According to HSE06 on r2SCAN geometries, an O atom (bonded to 1 In, 1 Ga and 2 Zn; 3.21 Å from the defect) at an O vacancy holding one H (charge +1; as H on metal; the missing O was bonded to 3 Ga and 1 Zn; nearest metals Ga at 2.1 Å, Zn at 2.2 Å, Ga at 2.4 Å, Ga at 2.5 Å and Ga at 3.1 Å) in amorphous InGaZnO4 with a low mass density of 5.53 g cm⁻³ (remark: such values missed their lab check; a learned potential made the glass; the structure isn't a minimum in HSE06) has a ¹⁷O quadrupolar coupling constant C_Q of 2.10 MHz.